Calculated properties

Calculations on (CH3)2NNH2(a) → N(CH3)2(a) + NH2(a) on oxygen-precovered molybdenum (110) at 10.7 O nm⁻² (1.12 nm² cell) with RPBE//rev-vdW-DF2 (remark: the layer has a lower arrangement that the search missed) yield an energy of the transition state less that on the clean surface, both relative to the gas of 0.55 eV.

With harmonic transition-state theory on rev-vdW-DF2, we obtain for the reaction Ru(Me-amd)(CO)* → Ru(CO)* + Me-amd* on Al/Ru-terminated RuAl(110) (Me-amd: N,N'-dimethylacetamidinate) (remark: this method missed its lab check on barriers) a log10 of the forward rate constant in s⁻¹ (200 °C) of 5.7, a log10 of the forward rate constant in s⁻¹ (300 °C) of 7.0, a log10 of the forward rate constant in s⁻¹ (400 °C) of 7.9 and a log10 of the backward rate constant in s⁻¹ (300 °C, per site at unit coverages) of 10.8.

With rev-vdW-DF2//r²SCAN+rVV10, we obtain for the reaction O-WF3(OH)2* + H2O → O-WF2(OH)3* + HF (co-reactant's ligand exchange; following O-H* + WF6 → O-WF5* + HF and then O-WF5* + H2O → O-WF4(OH)* + HF and then O-WF4(OH)* + H2O → O-WF3(OH)2* + HF; the grafted W is bonded to one O of the surface) on (101) face of α-cristobalite (SiO<sub>2</sub>) bearing 4.9 single silanols (≡Si–OH) per square nanometre (calculated in a cell of 1.63 square nanometers) (remark: not checked against measurements) an adsorption energy before reaction (negative if bound) of -0.80 eV, a reaction energy (from the separated reactants to the separated products) of 0.37 eV, a reaction energy (from the separated reactants to the separated products, at the best site found) of 0.31 eV, a reaction energy (from the separated reactants to the adsorbed products, before desorption) of -0.21 eV and a desorption energy of the gaseous product of 0.58 eV.

Calculations on a lone In adatom on pristine Si(100) (asymmetric dimers, p(2×2) periodicity) (unreacted adsorbed state) with rev-vdW-DF2 (remark: the same calculation in r2SCAN+rVV10 missed its lab check) yield a binding energy against the free atom (positive if bound) of 2.58 eV.

With HSE06-D3(BJ)//r²SCAN+rVV10, we obtain for the reaction Al(CH3)2* → AlCH3* + CH3(g) (desorption of a radical) at a surface P atom on otherwise uncovered (110) surface of GaP (cell cross-section 1.25 nm² parallel to the surface) (remark: not checked against measurements) a desorption energy of 2.78 eV.

With r²SCAN, we obtain for the Sn–Ag complex (SnZn–AgZn) in wurtzite ZnO (q = +1) (remark: such values missed their lab check) an initial-state O 1s binding-energy shift from the perfect crystal (one atom 1.5 Å from the defect's centre) of 0.38 eV, an initial-state O 1s binding-energy shift from the perfect crystal (one atom 1.6 Å from the defect's centre) of 0.56 eV, an initial-state O 1s binding-energy shift from the perfect crystal (mean over 2 atoms 2.9 Å from the defect's centre) of 0.93 eV, an initial-state O 1s binding-energy shift from the perfect crystal (mean over 2 atoms 3.3 Å from the defect's centre) of -0.18 eV, an initial-state O 1s binding-energy shift from the perfect crystal (one atom 3.5 Å from the defect's centre) of 0.93 eV and an initial-state O 1s binding-energy shift from the perfect crystal (one atom 4.4 Å from the defect's centre) of 0.57 eV.

With r²SCAN+rVV10 on rescaled r²SCAN geometries, we obtain for a neutral Ni vacancy in NiSi2 (space group Fm-3m) (removed Ni referred to the pure element) (remark: not checked against measurements) a formation energy of 2.49 eV.

Calculations on the Si–Si bond of the Si cluster SiH(SiH<sub>3</sub>)F–SiH<sub>3</sub> oxidized by aqueous H<sub>2</sub>O<sub>2</sub> in the presence of F⁻ (nonconcerted oxidation, 3 additional explicit H₂O, 1 M preformed etchant complex) with PBE0-D3(BJ)/SMD//B3LYP-D4 (remark: this method missed its lab check) yield a Gibbs energy of the reactant complex relative to the separated reactants (25 °C) of 15.4 kJ/mol, a Gibbs energy of the intermediate relative to the separated reactants (adduct, 25 °C) of 20.7 kJ/mol, a Gibbs energy of the second transition state relative to the separated reactants (Si-O forms, Si-Si breaks, O-O breaks and 3 H transfers, 25 °C) of 37.1 kJ/mol and a Gibbs energy of the product complex relative to the separated reactants (25 °C) of -503.0 kJ/mol.

With DD-RSH-CAM, we obtain for K substituting for Al (KAl) in gallium aluminum phosphide Ga<sub>3</sub>AlP<sub>4</sub> (space group #215) (ordered alloy) a distance from the K atom to its nearest neighbour, P (charge +1) of 2.82 Å, a displacement of the K atom from the lattice site (charge +1) of 0.75 Å, a distance from the K atom to its nearest neighbour, P (charge -1) of 2.70 Å, a displacement of the K atom from the lattice site (charge -1) of 0.65 Å, a distance from the K atom to its nearest neighbour, P (charge -2) of 2.81 Å and a displacement of the K atom from the lattice site (charge -2) of 0.73 Å.

Calculations on an O atom (bonded to O, and to Si of the surface) of intact adsorbed O2 on bare Si0.5Ge0.5(100), with buckled dimers (p(2×2)) (coverage 0.82 per nm²) with HSE06 ΔSCF on r²SCAN+rVV10 geometries (remark: one random arrangement of the alloy; at best metastable, as a reacted form is lower; less sure, as electrons probably drifted into a level that the hole pulls down) yield a core-level O 1s binding energy (from the vacuum level of the adsorbate-free surface, calibrated to one measured line) of 536.37 eV.

With r²SCAN, we obtain for planar-constrained hexagonal h-AlN with 16.7% of the cations replaced by Mg and 16.7% by Sn (stress-free, Al<sub>32</sub>Mg<sub>8</sub>Sn<sub>8</sub>N<sub>48</sub> SQS supercell, one configuration) (remark: not checked against measurements) an energy relative to the wurtzite phase of 229.8 meV per formula unit.

Calculations on an adsorbed Co monomer on a pseudomorphic Zn double layer on Cu(111) with transition-state theory on RPBE with r²SCAN+rVV10's prefactor (remark: not checked against measurements; the added element's arrangement is assumed) yield a rate per path of hopping in the easiest direction (25 °C) of 6.8e+09 s⁻¹, a rate per path of hopping in the easiest direction (100 °C) of 2.2e+10 s⁻¹ and a rate per path of hopping in the easiest direction (250 °C) of 8.1e+10 s⁻¹.

With RPBE//r²SCAN+rVV10, we obtain for the reaction Zr* + 4 F* + 2 HCOOH(g) → ZrF2(HCOO)2(g) + 2 HF(g) at the added Zr atom (originally bonded to 6 F) on β-ZrF<sub>4</sub>(100) with one ZrF<sub>4</sub> adunit (simulation cell with a 1.54 nm² cross-section parallel to the surface) (remark: r2SCAN+rVV10 missed its lab check on which materials etch) an overall reaction energy per atom removed of 0.67 eV.

With HSE, we obtain for interstitial Pd in α-Al2O3 (space group R-3c) (in the lowest form on its migration path) (remark: the supercell may bias an open shell's anisotropy; not checked against measurements) a lowest principal value of the elastic dipole (positive if it expands the crystal) (charge +2, Fermi level at the valence band top) of 18.8 eV, a middle principal value of the elastic dipole (positive if it expands the crystal) (charge +2, Fermi level at the valence band top) of 18.8 eV and a highest principal value of the elastic dipole (positive if it expands the crystal) (charge +2, Fermi level at the valence band top) of 45.8 eV.

Calculations on interstitial Pd inside the layer in free-standing monolayer 2H-MoSe2 with HSE (remark: the same atoms are lower as another defect; not checked against measurements) yield a binding energy of the free neutral atom to the sheet (positive if bound) of -1.87 eV.

With ωB97M-V//ωB97X-D3(BJ), we obtain for gaseous Co(CO)(NO)(NCMe) (name: (acetonitrile)(carbonyl)(nitrosyl)cobalt) (remark: spin-contaminated) a N 2p share of the extra electron's orbital in the rearranged anion of 50 %, a Co 3d share of the extra electron's orbital in the rearranged anion of 26 %, a O 2p share of the extra electron's orbital in the rearranged anion of 14 %, a C 2p share of the extra electron's orbital in the rearranged anion of 4 % and a root-mean-square radius of the extra electron's orbital in the rearranged anion of 1.9 Å.